DFT results

orthorhombic BaLaAgS3 [No. 62]
functional: r²SCAN+rVV10
mean atomic volume: 25.9 A^3/atom

La2MgCu3 [P-3m1]
functional: r²SCAN
mean atomic volume: 21.7 A^3/atom

tetragonal Th2Ge [No. 140]
functional: r²SCAN
mean atomic volume: 28.0 A^3/atom

rhombohedral Ca8AsP3Br4 [No. 166]
functional: r²SCAN+rVV10
mean atomic volume: 26.9 A^3/atom

Ag14AuIn [Amm2]
functional: r²SCAN
mean atomic volume: 17.6 A^3/atom

orthorhombic YMg14Hf [No. 38]
functional: r²SCAN
mean atomic volume: 23.3 A^3/atom

tetragonal Sr4Mg3Zn [No. 123]
functional: r²SCAN
mean atomic volume: 34.9 A^3/atom

cubic TaCo4Ir [No. 216]
functional: r²SCAN
mean atomic volume: 12.3 A^3/atom

Ti4V9 [R-3m]
functional: r²SCAN
mean atomic volume: 14.6 A^3/atom

rhombohedral Co4ZnSi3 [No. 146]
functional: r²SCAN
mean atomic volume: 11.0 A^3/atom

KAgNpBr6 [P-31c]
functional: r²SCAN+rVV10
mean atomic volume: 34.6 A^3/atom

monoclinic Sc4SiAsS2 [No. 10]
functional: r²SCAN
mean atomic volume: 19.2 A^3/atom

tetragonal VGaAl2 [No. 139]
functional: r²SCAN
mean atomic volume: 14.4 A^3/atom

VMo14Cr [P4/mmm]
functional: r²SCAN
mean atomic volume: 15.2 A^3/atom

Hg2Mo2TeO9 [P21/c]
functional: r²SCAN
mean atomic volume: 15.1 A^3/atom

triclinic Ti6V2Mo [No. 2]
functional: r²SCAN
mean atomic volume: 16.3 A^3/atom

monoclinic Ni2ScTe3 [No. 11]
functional: r²SCAN+rVV10
mean atomic volume: 23.9 A^3/atom

tetragonal BaYSe2F [No. 123]
functional: r²SCAN+rVV10
mean atomic volume: 26.8 A^3/atom

hexagonal La3PdIn5 [No. 189]
functional: r²SCAN
mean atomic volume: 27.0 A^3/atom

monoclinic Ta2Cr4Zn3N3 [No. 15]
functional: r²SCAN
mean atomic volume: 11.6 A^3/atom

cubic ZrCoPtZn [No. 216]
functional: r²SCAN
mean atomic volume: 15.4 A^3/atom

monoclinic FeNiPt [No. 5]
functional: r²SCAN
mean atomic volume: 12.8 A^3/atom

triclinic W6Mo5Fe [No. 2]
functional: r²SCAN
mean atomic volume: 15.5 A^3/atom

triclinic BaHg2(BO3)2 [No. 2]
functional: r²SCAN
mean atomic volume: 14.8 A^3/atom